Simulation summary

When an atomically thin sheet of PtTa2Se6 (C2/m) (number of layers: 1) is calculated with HISS (remark: doubtful), the WF is 5.3 eV.
We ran PET-OMAD-S (machine-learned potential) on AuSbTe (C2/c) (remark: doubtful: it relaxed to a cell whose proportions differ from the given one's by over 8%) and found that its bulk modulus is 38 GPa.
When Y2HfPt3Si4 (P-4m2) is calculated with BLYP, the density of electronic states g(E) within roughly 0.4 eV on either side of the Fermi level is 0.350 states/eV per atom.
We ran DFT (PBEsol) on Mn substituting for Fe in Co2FeSi (P4/mmm) (1 in 8) and found that its density of electronic states g(E) within roughly 0.4 eV on either side of the Fermi level is 0.849 states/eV per atom, its spin polarization ratio near the Fermi energy is -49.09 %, its total spin magnetic moment of the cell is 41.77 μ_B and its maximum local spin moment is 2.987 μ_B.
When ScAu2Al (Fm-3m) is calculated with r2SCAN+D3(BJ), the density of electronic states g(E) within roughly 0.2 eV on either side of the Fermi level is 0.421 states/eV per atom and the average Fermi velocity is 7.379 10⁵ m/s.
When Ba2MgSbO6 (Fm-3m) is calculated with HSEsol, the density of electronic states g(E) within roughly 0.4 eV on either side of the Fermi level is 0.564 states/eV per atom.
When RbHg (P-1) is calculated with r2SCAN meta-GGA, the density of electronic states g(E) within roughly 0.4 eV on either side of the Fermi level is 0.555 states/eV per atom.
We ran rev-vdW-DF2 on the (100) surface of MoPd3 (I4/mmm) (5.7 Å film) (remark: doubtful: it includes the strain energy of another functional's geometry) and found that its surface energy per unit area is 2.4 J/m^2.
When substitutional aluminum on the silicon site in Mn2FeSi (I4/mmm) (substitution level 1/8) is calculated with PBEsol+DMFT, the maximum dynamically screened moment of a d shell in the paramagnetic state is 2.404 μ_B and the instantaneous d-shell moment (maximum over sites) is 2.836 μ_B.
When the (10-10) surface of ZrNiAuAl (P-3m1) (11.0 Å film) is calculated with PET-MAD-S 1.6 (machine-learned potential), the surface energy per unit area is 2.1 J/m^2.
When Ba4TeSeH4 (Cmmm) is calculated with DFT-LDA, the average electron effective mass is 0.43 m₀.
When Ca6FeN5 (P63/mcm) is calculated with DFT (PBEsol), the density of electronic states g(E) within roughly 0.4 eV on either side of the Fermi level is 0.287 states/eV per atom, the spin polarization ratio near the Fermi energy is 36.91 % and the maximum local spin moment is 1.959 μ_B.
We ran HISS on the (11-20) surface of CsTlZn2Sb2 (P-3m1) (11.3 Å film) and found that its calculated band-gap energy is 1.0 eV.
When Ca2V2O7 (C2/m) is calculated with r2SCAN+D3(BJ), the cell volume per atom is 15 Å^3/atom.
We ran HSE06 hybrid DFT on an YNi2CuGa4(10-10) slab (R-3m) (5.8-Å-thick slab) (remark: doubtful: it includes the strain energy of another functional's geometry) and found that its surface energy per unit area is 1.4 J/m^2.
When substitutional lead on the tin site in Na2CoSnO4 (P2/m) (substitution level 1/4) is calculated with PBEsol+DMFT, the maximum dynamically screened moment of a d shell in the paramagnetic state is 2.880 μ_B and the instantaneous d-shell moment (maximum over sites) is 2.903 μ_B.
When Ca2AgIn (Pmma) is calculated with WC (remark: doubtful), the density of electronic states g(E) within roughly 0.2 eV on either side of the Fermi level is 0.609 states/eV per atom.
We ran DFT-LDA on substitutional tin on the bismuth site (site 2 of 3) in Bi2Te (P-3m1) (substitution level 1/24) and found that its calculated HOMO-LUMO energy gap ΔE_HL is 0.000 eV.
When a Pd3CuZn(001) slab (Cmcm) (8.1-Å-thick slab) is calculated with DFT (PBEsol), the WF is 5.0 eV.
When substitutional oxygen on the nitrogen site (site 3 of 3) in ordered In0.8Al0.2N (I-4m2) (substitution level 1/25) is calculated with SevenNet-0 (machine-learned potential), the substitution energy E_sub is -2.9 eV.
When CoPtNi3Al3 (Amm2) is calculated with HSE06 hybrid DFT, the calculated band-gap energy is 0.0 eV.
We ran r2SCAN meta-GGA on a Rh3PtAl4(110) slab (P4/mmm) (10.4-Å-thick slab) and found that its WF is 4.8 eV.
When a La2Ni2Sn(100) slab (P4/mbm) (7.5-Å-thick slab) is calculated with HSE12 (remark: doubtful), the density of electronic states g(E) within roughly 0.2 eV on either side of the Fermi level is 0.497 states/eV per atom.
We ran TM on the (001) surface of MgYRh (Pnma) (12.7 Å film) (remark: doubtful: it includes the strain energy of another functional's geometry) and found that its surface energy per unit area is 1.5 J/m^2.